(001)-oriented TiVGe surface (P4/nmm), film thickness 14.0 Å
functional: r2SCAN+D3(BJ)
density of states within about 0.2 eV of the Fermi level: 0.717 states/eV per atom
spin polarisation near the Fermi level: 35.29 %
largest spin moment on one atom: 0.853 μB

(0001)-oriented VNi3 surface (P63/mmc), film thickness 8.2 Å
functional: vdW-DF-cx
density of states within about 0.2 eV of the Fermi level: 0.912 states/eV per atom

(100)-oriented ScZrS surface (P4/nmm), film thickness 3.6 Å
functional: r2SCAN
density of states within about 0.2 eV of the Fermi level: 0.843 states/eV per atom

(001)-oriented CrNi2 surface (I4/mmm), film thickness 21.3 Å
functional: PBEsol
density of states within about 0.2 eV of the Fermi level: 1.185 states/eV per atom

TiNbVIr (F-43m), (110) surface, 8.7 Å film
functional: SOGGA
density of states within about 0.2 eV of the Fermi level: 1.058 states/eV per atom

CoSn8 (P-62m)
functional: vdW-DF3-opt1
density of states within about 0.2 eV of the Fermi level: 0.537 states/eV per atom

HfZrTaS6 (P312)
functional: r2SCAN+D3(BJ)
density of states within about 0.2 eV of the Fermi level: 0.397 states/eV per atom

(110)-oriented PdNiZnIn surface (F-43m), film thickness 8.7 Å
functional: LDA
density of states within about 0.2 eV of the Fermi level: 0.504 states/eV per atom

Hf5TiRh4 (P4/mmm), (110) surface, 9.2 Å film
functional: HSEsol
density of states within about 0.2 eV of the Fermi level: 0.488 states/eV per atom

RhCu3Al6 (P3m1)
functional: r2SCAN
density of states within about 0.2 eV of the Fermi level: 0.163 states/eV per atom

(110)-oriented Zr5Mo surface (P4/mmm), film thickness 9.3 Å
functional: HSE06
density of states within about 0.2 eV of the Fermi level: 0.794 states/eV per atom

(110)-oriented CoNi2 surface (C2/c), film thickness 10.6 Å
functional: GAM
density of states within about 0.2 eV of the Fermi level: 1.381 states/eV per atom
spin polarisation near the Fermi level: -77.09 %
largest spin moment on one atom: 1.931 μB

(111)-oriented RuIr3 surface (Pm-3m), film thickness 8.8 Å
functional: PBEsol
remark: doubtful
density of states within about 0.2 eV of the Fermi level: 1.090 states/eV per atom

(010)-oriented Ti2AgAl3 surface (Cmmm), film thickness 6.2 Å
functional: r2SCAN
density of states within about 0.2 eV of the Fermi level: 0.951 states/eV per atom

(100)-oriented CaZn2GaAl surface (I-4m2), film thickness 10.1 Å
functional: PBEsol
remark: doubtful
density of states within about 0.2 eV of the Fermi level: 0.405 states/eV per atom

Ti4N3 (I4/mmm), (100) surface, 6.3 Å film
functional: r2SCAN+D3(BJ)
density of states within about 0.2 eV of the Fermi level: 0.573 states/eV per atom

(110)-oriented Sc2IrCo surface (Fm-3m), film thickness 4.4 Å
functional: HSE06
density of states within about 0.2 eV of the Fermi level: 0.618 states/eV per atom
spin polarisation near the Fermi level: -5.54 %
largest spin moment on one atom: 1.849 μB

Rb4PtAs2 (R-3m), (11-20) surface, 14.5 Å film
functional: MS-B86bl
density of states within about 0.2 eV of the Fermi level: 1.009 states/eV per atom

TiIrAl2 (I-4m2), (100) surface, 5.8 Å film
functional: r2SCAN+SOC
density of states within about 0.2 eV of the Fermi level: 0.645 states/eV per atom

ScAg8Zn2, (110) thin film, thickness: approx. 8 Å, indexing: ordered cell
functional: PBEsol
density of states within about 0.2 eV of the Fermi level: 0.449 states/eV per atom

Mg5Hf3 (P4/mmm)
functional: r2SCAN
density of states within about 0.2 eV of the Fermi level: 0.624 states/eV per atom

Ca3Mg4Sc (P4/mmm), (110) surface, 8.0 Å film
functional: r2SCAN
density of states within about 0.2 eV of the Fermi level: 1.072 states/eV per atom

(100)-oriented TaRh2Zn surface (I4/mmm), film thickness 10.2 Å
functional: PBEsol
density of states within about 0.2 eV of the Fermi level: 0.723 states/eV per atom

NbMoN (P4/nmm), (100) surface, 7.7 Å film
functional: r2SCAN
density of states within about 0.2 eV of the Fermi level: 0.645 states/eV per atom